Calculated properties

rVV10 predicts that C20H16Br2 (P-1) (under 3 GPa) has a theoretical Eg^dir of 2.874 eV.
r2SCAN meta-GGA gives NaAg2YCl6 (R3) a Voigt–Reuss–Hill shear modulus of 8.32 GPa, a VRH Young's modulus of 23.02 GPa, a C11 of 44.80 GPa, a C12 of 28.61 GPa and a C13 of 27.63 GPa.
PBEsol+DMFT predicts that Pd6In2SnSb (P-6m2) has a theoretical energy band gap of 0.00 eV.
PBEsol+DMFT predicts that CoNiRhSe4 (Cm) has a maximum PM-phase persistent d-shell moment of 0.297 μB, a largest equal-time local magnetic moment of any d shell of 1.430 μB and a mass enhancement m*/m of 1.381.
DFT-LDA predicts that Al4CO4 (Cmc21) (remark: doubtful) has a directionally averaged hole effective mass (harmonic mean) of 5.378 m₀.
MS-PBEl gives BaSrPb4 (P2/m) (remark: doubtful: it includes the strain energy of another functional's geometry) a formation energy per atom of -0.49 eV per atom.
SevenNet-0 (machine-learned potential) predicts that BaCdCu2P2 (P-3m1) has a C11 of 120.0 GPa, a C12 of 72.29 GPa, a C13 of 56.86 GPa, a C33 of 81.31 GPa and a C44 of 8.16 GPa.
r2SCAN meta-GGA predicts that KBiSTe (P2_1/m) has a mean atomic volume of 31.9 A^3/atom.